We ran r2SCAN on Ti3Nb3Ge4 in Amm2, #38 ((001) biaxial strain, ε = +1%) and found that its V/N is 17 Å³/atom.